Relaxed structures from a DFT study of Pd at the Σ7 (0001) twist grain boundary in hcp Ru

They can include metastable forms and reference structures, such as a clean host or a free molecule. Learned potentials proposed many of the starting structures, and made any amorphous part.

A slab (PdRu251), relaxed in r2SCAN with the first 42 atoms held:
252
Lattice="12.3917 0 0 -6.1959 10.7316 0 0 0 36.44" pbc="T T F"
Ru -0.404 1.616 17.037
Ru 4.999 2.562 17.022
Ru 7.678 3.186 17.038
Ru 5.791 5.193 17.037
Ru -1.197 6.139 17.022
Ru 1.482 6.764 17.038
Ru -0.404 8.771 17.037
Ru 4.999 9.717 17.022
Ru -4.714 10.341 17.038
Ru 4.094 0.047 17.108
Ru 6.776 0.592 17.065
Ru 9.41 1.075 17.054
Ru 2.312 2.092 17.068
Ru 10.29 3.625 17.108
Ru 0.58 4.17 17.065
Ru 3.214 4.652 17.054
Ru 8.508 5.67 17.068
Ru 4.094 7.202 17.108
Ru 6.776 7.747 17.065
Ru -2.982 8.229 17.054
Ru 2.312 9.247 17.068
Ru 2.089 3.521 19.33
Ru 8.285 7.098 19.33
Ru 2.089 10.676 19.33
Ru 5.636 0.456 19.384
Ru 2.968 0.955 19.371
Ru 0.403 1.478 19.4
Ru 10.098 1.994 19.373
Ru 7.394 2.418 19.402
Ru 4.719 3.048 19.416
Ru -0.56 4.034 19.384
Ru 9.164 4.532 19.371
Ru 6.599 5.055 19.4
Ru 3.901 5.571 19.373
Ru 1.198 5.995 19.402
Ru -1.477 6.625 19.416
Ru 5.636 7.611 19.384
Ru 2.968 8.11 19.371
Ru 0.403 8.633 19.4
Ru -2.294 9.148 19.373
Ru -4.998 9.573 19.402
Ru 4.719 10.202 19.416
Ru 8.225 0.06 6.501
Ru 10.88 0.57 6.504
Ru 1.145 1.084 6.503
Ru 3.8 1.595 6.502
Ru 6.457 2.104 6.504
Ru 9.109 2.614 6.502
Ru -0.624 3.126 6.502
Ru 2.029 3.637 6.501
Ru 4.684 4.147 6.504
Ru 7.34 4.662 6.503
Ru -2.396 5.172 6.502
Ru 0.261 5.681 6.504
Ru 2.913 6.192 6.502
Ru 5.572 6.703 6.502
Ru 8.225 7.214 6.501
Ru -1.512 7.725 6.504
Ru 1.145 8.239 6.503
Ru 3.8 8.749 6.502
Ru 6.457 9.258 6.504
Ru -3.282 9.769 6.502
Ru -0.624 10.28 6.502
Ru 4.096 0.061 8.549
Ru 6.75 0.573 8.547
Ru 9.407 1.085 8.546
Ru -0.33 1.594 8.545
Ru 2.326 2.105 8.547
Ru 4.981 2.617 8.544
Ru 7.637 3.128 8.545
Ru -2.1 3.638 8.549
Ru 0.555 4.15 8.547
Ru 3.211 4.662 8.546
Ru 5.866 5.172 8.545
Ru 8.522 5.682 8.547
Ru -1.215 6.194 8.544
Ru 1.441 6.705 8.545
Ru 4.096 7.215 8.549
Ru 6.75 7.727 8.547
Ru -2.985 8.239 8.546
Ru -0.33 8.749 8.545
Ru 2.326 9.259 8.547
Ru 4.981 9.771 8.544
Ru -4.755 10.282 8.545
Ru 8.226 0.061 10.673
Ru 10.881 0.573 10.687
Ru 1.146 1.083 10.684
Ru 3.799 1.593 10.679
Ru 6.455 2.105 10.685
Ru 9.112 2.616 10.68
Ru -0.626 3.128 10.679
Ru 2.03 3.638 10.673
Ru 4.685 4.151 10.686
Ru 7.341 4.66 10.684
Ru -2.397 5.171 10.679
Ru 0.259 5.682 10.685
Ru 2.916 6.193 10.68
Ru 5.57 6.706 10.679
Ru -4.166 7.216 10.673
Ru -1.511 7.728 10.686
Ru 1.146 8.237 10.684
Ru 3.799 8.748 10.679
Ru 6.455 9.259 10.685
Ru -3.28 9.77 10.68
Ru -0.626 10.283 10.679
Ru 4.097 0.061 12.846
Ru 6.753 0.573 12.835
Ru 9.404 1.085 12.837
Ru -0.337 1.596 12.832
Ru 2.327 2.106 12.836
Ru 4.985 2.612 12.83
Ru 7.638 3.136 12.832
Ru -2.099 3.638 12.846
Ru 0.557 4.15 12.835
Ru 3.208 4.662 12.837
Ru 5.859 5.173 12.832
Ru 8.523 5.683 12.836
Ru -1.211 6.19 12.83
Ru 1.443 6.713 12.832
Ru 4.097 7.215 12.846
Ru 6.753 7.728 12.835
Ru -2.988 8.239 12.837
Ru -0.337 8.75 12.832
Ru 2.327 9.26 12.836
Ru 4.985 9.767 12.83
Ru -4.753 10.291 12.832
Ru 8.224 0.058 14.925
Ru 2.029 3.635 14.925
Ru 8.224 7.212 14.926
Ru 10.87 0.561 14.966
Ru 1.135 1.103 14.961
Ru 3.793 1.587 14.961
Ru 6.476 2.105 14.962
Ru 9.116 2.617 14.969
Ru -0.622 3.14 14.962
Ru 4.675 4.138 14.966
Ru 7.33 4.68 14.961
Ru -2.403 5.164 14.961
Ru 0.28 5.682 14.961
Ru 2.92 6.194 14.969
Ru 5.574 6.717 14.962
Ru -1.521 7.715 14.966
Ru 1.134 8.257 14.961
Ru 3.793 8.741 14.961
Ru 6.476 9.259 14.961
Ru -3.276 9.771 14.969
Ru -0.622 10.294 14.961
Ru 1.523 0.432 21.477
Ru 11.258 0.979 21.476
Ru 8.605 1.469 21.477
Ru 5.921 1.979 21.471
Ru 3.27 2.493 21.479
Ru 0.628 3.009 21.468
Ru 10.359 3.517 21.512
Ru 7.721 4.009 21.479
Ru 5.062 4.555 21.477
Ru 2.409 5.046 21.475
Ru -0.274 5.556 21.479
Ru -2.923 6.068 21.476
Ru 6.826 6.586 21.469
Ru 4.162 7.093 21.512
Ru 1.523 7.585 21.476
Ru -1.133 8.133 21.475
Ru -3.786 8.622 21.476
Ru 5.921 9.134 21.471
Ru 3.271 9.645 21.477
Ru 0.629 10.162 21.472
Ru -2.032 10.67 21.513
Ru 5.643 0.445 23.601
Ru 2.989 0.962 23.601
Ru 0.341 1.469 23.606
Ru 10.069 1.984 23.605
Ru 7.412 2.487 23.606
Ru 4.755 3.01 23.607
Ru 2.103 3.517 23.602
Ru -0.554 4.024 23.603
Ru 9.185 4.538 23.612
Ru 6.538 5.046 23.605
Ru 3.874 5.559 23.604
Ru 1.215 6.063 23.608
Ru -1.439 6.588 23.61
Ru -4.092 7.093 23.592
Ru 5.643 7.601 23.6
Ru 2.988 8.116 23.602
Ru 0.34 8.623 23.617
Ru -2.321 9.138 23.604
Ru -4.981 9.641 23.605
Ru 4.756 10.164 23.606
Ru 2.102 10.671 23.592
Ru 5.938 9.137 25.749
Ru 1.512 0.453 25.752
Ru 11.248 0.96 25.754
Ru 8.594 1.472 25.758
Ru 5.938 1.982 25.75
Ru 3.281 2.496 25.763
Ru 0.623 3.005 25.761
Ru -2.026 3.512 25.768
Ru 7.71 4.028 25.759
Ru 5.051 4.539 25.752
Ru 2.4 5.052 25.763
Ru -0.258 5.56 25.759
Ru -2.913 6.076 25.762
Ru 6.825 6.583 25.756
Ru 4.168 7.094 25.766
Ru 1.515 7.602 25.757
Ru -1.148 8.115 25.757
Ru -3.799 8.626 25.76
Ru 3.279 9.648 25.757
Ru 0.626 10.16 25.763
Ru -2.028 10.67 25.765
Ru 5.644 0.452 27.891
Ru 2.991 0.96 27.886
Ru 0.335 1.468 27.893
Ru 10.068 1.975 27.893
Ru 7.412 2.493 27.892
Ru 4.761 3.004 27.893
Ru 2.098 3.52 27.892
Ru -0.55 4.041 27.872
Ru 9.19 4.541 27.893
Ru 6.525 5.048 27.888
Ru 3.881 5.561 27.893
Ru 1.205 6.066 27.872
Ru -1.426 6.574 27.875
Ru 8.293 7.094 27.889
Ru 5.653 7.604 27.886
Ru 2.991 8.121 27.891
Ru 0.332 8.62 27.896
Ru -2.328 9.141 27.893
Ru -4.982 9.656 27.887
Ru 4.755 10.152 27.888
Ru 2.103 10.675 27.885
Ru 1.514 0.467 29.934
Ru 11.258 0.958 29.93
Ru 8.601 1.491 29.936
Ru 5.936 1.984 29.935
Ru 3.28 2.502 29.937
Ru 0.632 2.963 29.938
Ru 10.337 3.48 29.939
Ru 7.719 4.026 29.936
Ru 5.038 4.539 29.934
Ru 2.443 5.048 29.937
Ru -2.955 6.086 29.937
Ru 6.836 6.575 29.935
Ru 4.168 7.105 29.933
Ru 1.547 7.632 29.936
Ru -1.161 8.158 29.937
Ru -3.808 8.626 29.931
Ru 5.936 9.137 29.935
Ru 3.269 9.639 29.935
Ru 0.619 10.152 29.937
Ru -2.019 10.659 29.937
Pd -0.258 5.561 30.119
